arsenopyrite-type RuSbS by r²SCAN -> formation energy -0.54 eV/atom
Ti3Al3La5O18 (space group C2/m), (111) surface by r²SCAN -> surface energy 1.37 J/m2
CdF2·2H2O (space group I-4m2) by r2SCAN+rVV10 -> density 3.79 g/cm³, energy above competing phases 26 meV/atom, cohesive energy 3.54 eV/atom
IrCu6O8 (space group P-1) by r²SCAN -> formation energy -0.70 eV/atom
ZrHf4C4 (space group I4/m), dilute O solute by r²SCAN -> heat of solution of O on C's site -5.77 eV, heat of solution of O on C's site at saturation 0.15 eV, change of volume by one atom of O on C's site -2.3 Å³
Li2GdSiN3 (space group C2/m) by r²SCAN -> density 4.55 g/cm³, energy above competing phases 157 meV/atom, cohesive energy 4.89 eV/atom
GaNdCl4 (space group I4_1/amd) by r2SCAN+rVV10 -> formation energy -2.02 eV/atom
GaZn2AgS4 (space group I-42m) by HSE06 -> net magnetic moment 0.00 μB/atom
Sn2Hf (space group P6_222), (11-21) surface by RPBE -> adsorption energy of N by RPBE -1.30 eV
Rh9N2H6As9S9 (space group P2_1) by rev-vdW-DF2 -> formation energy -0.56 eV/atom
Mn12BP23 (space group P1) by r²SCAN (remark: the magnetic order is undecided) -> largest atomic moment 3.12 μB, magnetisation 0.07 T, size of the spin polarisation at Fermi level 16 %
PtGeAs (space group P2_13), (211) surface by r²SCAN -> surface energy 0.96 J/m2
PbMg2ZrO6 (space group R3) by HSE06 -> theoretical band gap 3.29 eV
TaTeS (space group R-3m), treated as non-magnetic by optB86b-vdW -> volume 22.9 Å³/atom
TaAgBa2O5 (space group Cmcm) by r²SCAN -> theoretical band gap 1.88 eV
Mo15N16 (space group Cm), (13-1) surface by r²SCAN -> surface energy 2.31 J/m2
ReI3 (space group Pmmn) by HSE06 -> theoretical band gap 0.75 eV
Mg2FeIr2 (space group P4/nmm) by r²SCAN -> largest atomic moment 3.20 μB, magnetisation 0.00 T, size of the spin polarisation at Fermi level 0.00 %, lead of parallel spins over the best other order -4 meV per magnetic atom
BeY2B2O7 (space group P-42_1m) by r²SCAN -> shear modulus 115 GPa, Young's modulus 288 GPa
PbMgTeO6 (space group P42nm) by r2SCAN+rVV10 -> formation energy -1.59 eV/atom
AlGaSb2 (space group I-42d) by the study of doping limits (r2SCAN, against HSE06's band edges) -> p-type doping limit above the valence-band top -0.66 eV, n-type doping limit below the conduction-band bottom 0.02 eV
Nb2Zr2C3 (space group C2/m) by r²SCAN -> elongation of the equilibrium shape 1.02, flatness of the equilibrium shape 1.05, share of the equilibrium shape on its main form of face 58 %, mean surface energy of the equilibrium shape 2.14 J/m², formation energy of a 5 nm particle -0.576 eV per atom, sphericity of the equilibrium shape 0.85
CdCuLiSiSe4 (space group I-4) by HSEsol -> theoretical least direct gap 2.16 eV, theoretical band gap with spin-orbit coupling 2.08 eV, density 4.86 g/cm³, energy above competing phases 7 meV/atom
GaBeAgO3 (space group R3m) by r²SCAN -> theoretical band gap 1.85 eV